Nb4Rh4Ga2BiSb [I-4] / B3LYP / lowest optical phonon at the zone centre (negative if imaginary): 89.94 cm⁻¹
Y2S3 [R-3], on the lattice of Sc2S3 / r2SCAN / lowest optical phonon at the zone centre (negative if imaginary): 78.65 cm⁻¹ / mean electronic relative permittivity: 6.235 / long-wavelength refractive index (mean over directions): 2.497 / birefringence (extraordinary less ordinary index): -0.101 [measured: unstrained Y2S3 (P21/m): refractive index 2.61 (at 589 nm, only one index listed)]
Ta2MoLi [P4/mmm] / HSE06 / lowest optical phonon at the zone centre (negative if imaginary): 82.94 cm⁻¹
Sr4ZrPb3O12 [P-1] / r2SCAN / lowest optical phonon at the zone centre (negative if imaginary): 74.96 cm⁻¹ / mean electronic relative permittivity: 5.061 / long-wavelength refractive index (mean over directions): 2.250